First-principles data

[r2SCAN molecular dynamics] rearranged form of amorphous Si3N4 with NH2 and NH, then modified (added HF: 0.9 per nm²), recoil ejection of SiF from the surface, kick along the outward normal to the group SiF as a whole, which has 3 Si-N bonds to the surface and whose Si lies 2.60 Å below the highest atom, 1.16 nm² cell at 0 K (remark: not checked against measurements; a weaker kick sends it skimming sideways, and might free it in the end; a learned potential made the glass; the threshold for a recoil of one of its atoms alone could be quite different): threshold recoil energy (at which the Si leaves as fragment of 1 Si, 1 F, 2 N and 2 H) = 16.7 eV
[optB88-vdW//rev-vdW-DF2] reaction Ni(CH2CHCH2)(Cp)* → Ni(CH2CHCH2)* + (Cp)* on Ni/Si-terminated NiSi(111) precovered with 5.2 Cl per nm², slab cell with a surface area of 1.16 nm² (remark: the same calculation in rev-vdW-DF2 missed its lab check on clean surfaces' barriers; the saddle has no imaginary mode on a rigid slab; the layer rearranges into a higher form than its reference, and a lower one may exist; the search may have missed a lower arrangement of the layer; DFT didn't follow the whole path): activation barrier from the adsorbed reactant = 0.76 eV, energy of the transition state relative to the gas-phase reactant = -0.11 eV
[harmonic transition-state theory on r2SCAN+rVV10//rev-vdW-DF2] reaction Sc(Me-amd)Cp2* → Sc(Me-amd)(Cp)* + (Cp)* on Al/Sc-terminated Al3Sc(111) precovered with 10.3 Sc per nm², 2.03 nm² cell, Me-amd: N,N'-dimethylacetamidinate (remark: the same calculation in rev-vdW-DF2 missed its lab check on clean surfaces' barriers; may include the slab's own magnetism; the program warned about an electronic state; an adsorbate's ring lies on the surface, and has nearly left its metal; an adsorbed state may be short-lived; it may split as it lands; the path may rise further; only an estimate, as no saddle converged; may be too fast, as any rise to the separated fragments isn't counted): log10 of the forward rate constant in s⁻¹ (200 °C) = 12.6, log10 of the forward rate constant in s⁻¹ (300 °C) = 12.6, log10 of the forward rate constant in s⁻¹ (400 °C) = 12.6
[RPBE on rescaled rev-vdW-DF2 geometries] Pd in place of one Rh atom 2.2 Å below the Rh(111) surface (remark: the same calculation in rev-vdW-DF2 missed its lab check on pure metals): substitution energy (Pd taken from solid Pd, Rh returned to solid Rh) = 0.33 eV, segregation energy (from the like site 4.3 Å deep, negative if this site is favored) = 0.01 eV
[HSE06 ΔSCF on r2SCAN+rVV10 geometries] OH-terminated amorphous InGaZnO4 (6.9 OH nm⁻²), surface Zn atom (bonded to 3 O, and to N of the adsorbate; 1.0 Å below the adsorbate-free surface's top heavy atom) beside intact adsorbed (3-dimethylaminopropyl)dimethylindium, coverage 0.86 × 10¹⁴ cm⁻² (remark: its lab check passed, but had no case like this; one small patch, and a learned potential made the glass; the surface is metastable, as it has a lower form; partly dissociated, with a bond stretched by over 18%; a bond of the surface opens): core-level Zn 2p3/2 binding-energy shift (relative to the substrate's own line) = 0.20 eV
[r2SCAN+rVV10 with HSE06 band edges] Ge4Se3S (P-1), Pt in an interstitial position (Pt_{i}), ordered alloy (remark: a lower state may be missing; such peaks were too low in GaN): emission peak if radiative (electron capture at charge +2) = 0.61 eV
[PBEsol on HSE06 geometries] Si4O5N2/Si(001), Si dangling bond (backed by two N and one O) with added Cl (charge 0; 4.2 Å into the amorphous Si4O5N2 from the interface; nearest its centre are Cl at 1.0 Å, Si at 1.0 Å and O at 2.1 Å) in a stack (remark: atoms' shifts narrowly missed their lab check; one small model of the interface): initial-state Si 2p binding-energy shift caused by the defect (one atom 3.6 Å from the defect's centre) = -0.03 eV, initial-state O 1s binding-energy shift caused by the defect (one atom 3.7 Å from the defect's centre) = -0.08 eV, initial-state Si 2p binding-energy shift caused by the defect (one atom 3.7 Å from the defect's centre, the lower in value of 2 sorts there) = -0.03 eV, initial-state Si 2p binding-energy shift caused by the defect (one atom 3.7 Å from the defect's centre, the higher in value of 2 sorts there) = 0.15 eV, initial-state N 1s binding-energy shift caused by the defect (one atom 3.9 Å from the defect's centre) = 0.04 eV, initial-state O 1s binding-energy shift caused by the defect (one atom 4.3 Å from the defect's centre) = 0.03 eV
[DFT-HSE06] tetragonal strontium titanate (I4/mcm), Zn dopant on a Ti site (ZnTi), total spin moment of 0 μB in the 0 charge state and 1 μB in the -1 charge state (remark: one charge is never the lowest (negative U); depends on the cell's size; may include a distortion of the host itself): mass-weighted displacement ΔQ between the charge states (0/-1) = 5.48 amu^½ Å, largest displacement of an atom between the charge states (0/-1) = 0.90 Å
[PBEsol ΔSCF on r2SCAN+rVV10 geometries] bare AlN(10-10) surface, C atom (bonded to O and Co, and to N of the surface) of intact adsorbed CoCp(CO)2, coverage 1.08 × 10¹⁴ cm⁻² (remark: its lab check passed, but had no case like this; less sure, as electrons probably drifted into a level that the hole pulls down): core-level C 1s binding energy (from the vacuum level of the adsorbate-free surface, calibrated to one measured line) = 292.13 eV
[PBEsol ΔSCF on HSE06 geometries] amorphous In2O3 capped with amorphous HfO2, In atom (bonded to 5 O at 2.08 to 2.15 Å; 3.3 Å from the defect's centre; 1.4 Å into the amorphous In2O3 from the interface) at an O vacancy with 2 La in place of 2 Hf beside it (charge +2; 1.5 Å into the amorphous HfO2 from the interface) in a stack (remark: atoms' shifts narrowly missed their lab check; one small model of the interface; includes a wider rearrangement of the stack): core-level In 3d binding-energy shift (relative to the same atom without the defect) = 0.26 eV, initial-state part of the In 3d shift (relative to the same atom without the defect) = 0.28 eV, final-state (screening) part of the In 3d shift (relative to the same atom without the defect) = -0.02 eV
[r2SCAN-D4//ωB97X-D3(BJ)] gas-phase dissociative ionization e⁻ + NbF4(OtBu) → NbF3(OtBu)⁺ + F + 2 e⁻ (remark: not checked against measurements): thermochemical threshold energy at 0 K = 12.14 eV
[HSE06 ΔSCF on r2SCAN geometries] indium gallium oxide (amorphous, 1 In per 2 Ga), O atom (neighbours Ga at 1.78 Å (which has 4 O), Ga at 1.84 Å (4 O), In at 2.25 Å (6 O); 3.31 Å from the defect) at an O vacancy holding one H (charge -1; as H on metal; the missing O was bonded to 3 Ga; nearest metals Ga at 2.0 Å, Ga at 2.0 Å, Ga at 2.6 Å, In at 3.2 Å and Ga at 3.3 Å) (remark: not checked against measurements; a learned potential made the glass; metals trap two of the electrons, and in HSE06 such forms are almost never as stable as charge +1; without the cell's charged background, about 0.2 eV higher per unit of positive charge): core-level O 1s binding-energy shift (relative to its element's mean in the defect-free film) = 0.24 eV